According to HSE06, a complex of Si at the Ga position and O at the P position (Si_{Ga}–O_{P}) in 3C-GaP (charge +1, spin 1/2, about Cs symmetry) (remark: this charge is never the stable one) has a net spin on all the Ga atoms of 0.63 electrons, a net spin on all the O atoms of 0.09 electrons, a net spin on all the P atoms of 0.26 electrons and a net spin on all the Si atoms of 0.02 electrons. According to r2SCAN+rVV10, a Si atom (bonded to 2 C and 2 Cl) of intact adsorbed SiMe2Cl2 on bare Rh(111) (coverage 1.01 per nm²) (remark: at best metastable, as a reacted form is lower) has a shortest bond length Si-C of 1.84 Å, a longest bond length Si-C of 1.85 Å, a bond length Si-Cl of 2.08 Å and a height above the adsorbate-free surface's top heavy atom of 3.6 Å. At the rev-vdW-DF2 level, Cu(dmap)2 adsorbed on Al-terminated θ-CuAl2(001) precovered with 2.7 CH3CH(CH2)CH3 per nm² (1.83 nm² cell, dmap: 1-dimethylamino-2-propoxide) (remark: this method missed its lab check on clean surfaces; the surface itself rearranges; the layer rearranges into a higher form than its reference, and a lower one may exist; a bond is so stretched that an adsorbate may be little more than its pieces; the search may have missed a lower arrangement of the layer; the clean surface was searched harder than the layer; it binds differently on the clean surface) shows a change in adsorption energy from the clean surface (positive if weaker) of 0.77 eV. According to r2SCAN+rVV10, a surface W atom (bonded to H and 10 W, and to 2 C of the adsorbate; 0.1 Å above the adsorbate-free surface's top heavy atom) beside the adsorbed product of the step Et* → CH2=CH2* + H* (earlier: Et is adsorbed alone) on clean W(110) surface (coverage 0.88 per nm²) (remark: the product may have lower forms) has a bond length W-H of 2.04 Å, a shortest bond length W-W of 2.71 Å, a longest bond length W-W of 3.18 Å, a shortest bond length W-C (to the adsorbate) of 2.17 Å and a longest bond length W-C (to the adsorbate) of 2.43 Å. At the PBEsol on r2SCAN geometries level, Bi on Ti's site in Ti5Si3 (space group P63/mcm) (the lowest of the inequivalent sites) (remark: not checked against measurements) shows a solution energy (against bulk Bi and bulk Ti) of 3.23 eV. According to PBEsol, the band of the Hf-N stretch of NH2 bonded to Hf (the higher in wavenumber of 2 such; one mode per cell) at the reacting site after the step N-HfCl2(NH2)* + NH3 → N-HfCl(NH2)2* + HCl (earlier: HfCl4 binds at N-H and loses Cl as HCl, then NH3 replaces the grafted group's Cl with NH2, releasing HCl) on β-Si3N4(0001) functionalized with NH2 at 6.0/nm² and NH at 6.0/nm² (1.5 nm² cell) (remark: the product may have lower forms) has a mean length of the stretching bonds of 2.077 Å. According to rev-vdW-DF2, atomic Cl adsorbed on Co/Si-terminated CoSi(100) precovered with 0.6 iPr-dad per nm² (1.56 nm² cell, iPr-dad: 1,4-diisopropyl-1,4-diazabutadiene) has a net Bader charge on the adsorbate of -0.57 e, a work function change on adsorption of 0.38 eV and a highest harmonic wavenumber of the adsorbate of 255 cm-1. According to transition-state theory on PBEsol with r2SCAN+rVV10's prefactor, a single W adatom on Ru(0001) with Ir in a quarter of its top layer (remark: not checked against measurements; the added element's arrangement is assumed) has a rate per path of hopping in the easiest direction (25 °C) of 1.6 s⁻¹, a rate per path of hopping in the easiest direction (100 °C) of 460 s⁻¹, a rate per path of hopping in the easiest direction (250 °C) of 280000 s⁻¹ and a rate per path of hopping in the easiest direction (400 °C) of 1e+07 s⁻¹.